DFT results

[r2SCAN+rVV10 on rescaled PBEsol geometries] Al (aluminum) [Fm-3m], B step edge (close-packed, triangular microfacet) on the (111) face, unreconstructed, one layer high (remark: this method missed its lab check; not converged with the slab's thickness or the k-mesh; not resolved from 1): ratio of step energies (this one's per length to that of the A step (close-packed, with a square microfacet)) = 0.98
[GGA-PBEsol] Rh (rhodium) [Fm-3m], close-packed A-step edge (square microfacet) on the (111) face, unreconstructed, one layer high (remark: the same calculation in r2SCAN+rVV10 missed its lab check): step-edge energy per unit length normalised by that of the close-packed B-type edge (triangular microfacet) = 1.09, E_step per unit length (extrapolated to L → ∞ from terrace widths L = 6.2–13.1 Å) = 209.3 meV/Å
[LDA on rescaled PBEsol geometries] Ta [Im-3m], step along [1-11] on the (110) surface, unreconstructed, one layer high (remark: the same calculation in r2SCAN+rVV10 missed its lab check): step energy per unit length normalized to that of the step along [001] = 1.20, E_step per unit length (extrapolated to L → ∞ from terrace widths L = 6.7–14.7 Å) = 181.0 meV/Å